Formula, Space group, System, Functional, Result
Mn6Si2B, "P-62m, #189", -, r2SCAN, equilibrium crystal shape (ECS) elongation 1; particle flatness (Wulff model) 1.02; largest {hkl} Wulff area fraction 39 %; average surface energy of the equilibrium crystal shape 1.95 J/m2; energy of formation of a 5 nm nanocrystal -0.122 eV per atom; degree of sphericity of the equilibrium crystal habit 0.96
Cs2LiGe3As, "R3m, #160", -, HSE06, cell volume per atom 31.7 A^3/atom
vulcanite CuTe, "Pmmn, #59", (001)-oriented surface, r2SCAN+rVV10, E_surf 0.18 J/m2
ordered Hg17CdO19, "C2, #5", -, HSE06, computed band gap E_g 2.80 eV
trirutile Al2TeO6, -, -, r2SCAN+rVV10, B_0 232 GPa
Li2Ag4Mg3Cd3F18, "P4/mbm, #127", -, r2SCAN+rVV10, ΔE_f -2.65 eV per atom
Ta2Be17, R-3m, -, r2SCAN, B_0 148 GPa
Mg13Ti3O14, "Pm-3m, #221", -, HSE06, computed band gap E_g 1.58 eV
33R-SiC, R3m, C vacancy, "the study of a defect (r2SCAN, against HSE06's band edges)", E_f(defect) at E_F = (E_V + E_C)/2 for the most favorable chemical potentials 4.18 eV
Y3Pt4, "R-3, #148", -, MS2, volumetric mass density 12.31 g/cm^3; DOS at the Fermi level 0.36 per eV per atom
SnV11S16, P2/m, -, HSE06, computed smallest direct gap 0.61 eV
Li13W15N28, P-3, neutral N vacancy, r2SCAN, ΔM_tot per vacancy 0.00 Bohr magnetons
Cd2Al4Cr6Te15, "P31m, #157", -, r2SCAN+rVV10, ΔE_f -0.47 eV per atom
AsO, "P3m1, #156", -, r2SCAN, cell volume per atom 24.9 A^3/atom
Ca7MgV4O12, P3m1, -, HSE06, volumetric mass density 4.06 g/cm^3; energy relative to competing phases 41 meV atom⁻¹
Al4O3(AsO4)2, P-1, -, r2SCAN, cell volume per atom 9.9 A^3/atom